Simulation summary

When complex of one Ca atom on an Al site and one Al vacancy in tetragonal Al4Ca (I4/mmm, no. 139) is calculated with RPBE (remark: the same calculation in r2SCAN missed its lab check on diffusion in compounds), the effective E_f of the defect in stoichiometric material at 300 °C is 2.05 eV.
We ran RPBE on an aluminum-site vacancy in cubic Al2Lu (Fd-3m, no. 227) (remark: the same calculation in r2SCAN missed its lab check on diffusion in compounds) and found that its effective E_f of the defect in stoichiometric material at 300 °C is 1.46 eV.
When complex of one La atom on an Si site and one Si vacancy in tetragonal LaSi2 (I41/amd, no. 141) is calculated with GGA-PBEsol (remark: the same calculation in r2SCAN missed its lab check on diffusion in compounds), the effective E_f of the defect in stoichiometric material at 300 °C is 4.58 eV.
When the Cu adatom on Al-terminated D513 Cu2Al3(0001) (top atoms rearranged into the most stable geometry found in the bulk-terminated surface cell) is calculated with r²SCAN (remark: not checked against measurements; this form of the face wouldn't be stable in equilibrium), the 300 °C effective formation energy referred to the bulk crystal at stoichiometry is -0.13 eV.
When the lithium vacancy on the (110) surface of AuCu3-type Al3Li with mixed Al/Li termination (top atoms rearranged into the most stable geometry found in the bulk-terminated surface cell) is calculated with RPBE (remark: not checked against measurements; this form of the face wouldn't be stable in equilibrium), the 300 °C effective formation energy referred to the bulk crystal at stoichiometry is 0.47 eV.
When Ta_ad on Si-terminated Ta2Si(211) (CuAl2 prototype) (ideal truncation of the bulk crystal) is calculated with r²SCAN (remark: not checked against measurements; its lowest form is Ta on Si's site plus Si adatom; may include the magnetism of the slab's underside; another, rearranged cut of this plane is lower; this ideal face wouldn't be stable in equilibrium), the 300 °C effective formation energy referred to the bulk crystal at stoichiometry is 1.00 eV.
When a zirconium-site vacancy in tetragonal Zr2Si (I4/mcm, no. 140) is calculated with GGA-PBEsol (remark: the same calculation in r2SCAN missed its lab check on diffusion in compounds), the effective E_f of the defect in stoichiometric material at 300 °C is 3.88 eV.
We ran r²SCAN on the Co adatom on Si-terminated fluorite CoSi2(311) (bulk-truncated surface, most stable termination) (remark: not checked against measurements; its lowest form is Si vacancy plus Si adatom plus Co adatom; this ideal face wouldn't be stable in equilibrium) and found that its 300 °C effective formation energy referred to the bulk crystal at stoichiometry is 0.48 eV.
We ran GGA-PBEsol on the Si vacancy on the Hf/Si-terminated (001) surface of FeB-type HfSi (bulk-truncated surface, most stable termination) (remark: not checked against measurements; this ideal face wouldn't be stable in equilibrium) and found that its 300 °C effective formation energy referred to the bulk crystal at stoichiometry is 1.76 eV.
We ran RPBE on a native hafnium interstitial in tetragonal Hf2Si (I4/mcm, no. 140) (remark: not checked against measurements) and found that its effective E_f of the defect in stoichiometric material at 300 °C is 7.15 eV.
We ran r²SCAN on the aluminum vacancy defect on the Al-terminated (111) surface of Al2Sc (Strukturbericht C15) (bulk-truncated surface, most stable termination) (remark: not checked against measurements) and found that its 300 °C effective formation energy referred to the bulk crystal at stoichiometry is 0.99 eV.
We ran RPBE on an yttrium-site vacancy in cubic Al2Y (Fd-3m, no. 227) (remark: the same calculation in r2SCAN missed its lab check on diffusion in compounds) and found that its effective E_f of the defect in stoichiometric material at 300 °C is 1.59 eV.
We ran RPBE on the Ru adatom on Ru/Si-terminated Pnma Ru2Si(100) (bulk-truncated surface, most stable termination) (remark: not checked against measurements; may include the magnetism of the slab's underside; uses lower magnetic states in which it wasn't relaxed; this ideal face wouldn't be stable in equilibrium) and found that its 300 °C effective formation energy referred to the bulk crystal at stoichiometry is 0.53 eV.
We ran r²SCAN on the aluminum vacancy at a C15-structured Al2Ca surface with (111) orientation and an outermost Ca layer (top atoms rearranged into the most stable geometry found in the bulk-terminated surface cell) (remark: not checked against measurements; uses lower magnetic states in which it wasn't relaxed; this form of the face wouldn't be stable in equilibrium) and found that its 300 °C effective formation energy referred to the bulk crystal at stoichiometry is 1.41 eV.
We ran r²SCAN on the Al vacancy in the terminating Al layer of P21/m AuAl(001) (ideal bulk cut, most stable termination, unit cell with β = 92°) (remark: not checked against measurements; its lowest form is 2 × Al vacancy plus Al on Au's site plus Au on Al's site plus Al adatom; a lower form of the defect may exist; may depend on the cell's size; may not be converged with the cell's size; this ideal face wouldn't be stable in equilibrium) and found that its 300 °C effective formation energy referred to the bulk crystal at stoichiometry is -0.49 eV.
When the Ni adatom on Si-terminated fluorite NiSi2(111) (bulk-truncated surface, most stable termination) is calculated with GGA-PBEsol (remark: not checked against measurements; which defect holds an off-stoichiometry is unsure; this ideal face wouldn't be stable in equilibrium), the 300 °C effective formation energy referred to the bulk crystal at stoichiometry is 1.12 eV.
We ran GGA-PBEsol on an aluminum-site vacancy in cubic RuAl (Pm-3m, no. 221) (remark: the same calculation in r2SCAN missed its lab check on diffusion in compounds; its lowest form is Ru vacancy plus Ru on Al's site; uses lower magnetic states in which it wasn't relaxed) and found that its effective E_f of the defect in stoichiometric material at 300 °C is 2.56 eV.
We ran r²SCAN on complex of one Al atom on an Ni site and one Ni vacancy in cubic NiAl (Pm-3m, no. 221) (remark: this method missed its lab check on diffusion in compounds) and found that its effective E_f of the defect in stoichiometric material at 300 °C is 2.80 eV.
We ran RPBE on the vacancy left by removing one Si atom from the Si-terminated (111) surface of CsCl-type RuSi (bulk-truncated surface, most stable termination) (remark: not checked against measurements; this ideal face wouldn't be stable in equilibrium) and found that its 300 °C effective formation energy referred to the bulk crystal at stoichiometry is 1.42 eV.
We ran RPBE on a native scandium interstitial in orthorhombic ScSi (Cmcm, no. 63) (remark: not checked against measurements) and found that its effective E_f of the defect in stoichiometric material at 300 °C is 5.58 eV.
We ran RPBE on complex of one Os atom on an Al site and one Al vacancy in tetragonal Os2Al3 (I4/mmm, no. 139) (remark: the same calculation in r2SCAN missed its lab check on diffusion in compounds; its lowest form is Os vacancy plus 2 × Os on Al's site; uses lower magnetic states in which it wasn't relaxed) and found that its effective E_f of the defect in stoichiometric material at 300 °C is 2.69 eV.
When a native aluminum interstitial in cubic Al3Zr (Pm-3m, no. 221) is calculated with r²SCAN (remark: not checked against measurements), the effective E_f of the defect in stoichiometric material at 300 °C is 3.38 eV.
We ran GGA-PBEsol on an adsorbed Al atom on the mixed Al/Cu termination of C2/m CuAl(20-1) (reconstructed within the 1×1 surface cell to the lowest energy found, bulk cell angle β = 125°) (remark: not checked against measurements; this form of the face wouldn't be stable in equilibrium) and found that its 300 °C effective formation energy referred to the bulk crystal at stoichiometry is 0.32 eV.
We ran r²SCAN on complex of one Al atom on an Pt site and one Pt vacancy in cubic PtAl2 (Fm-3m, no. 225) (remark: this method missed its lab check on diffusion in compounds) and found that its effective E_f of the defect in stoichiometric material at 300 °C is 3.16 eV.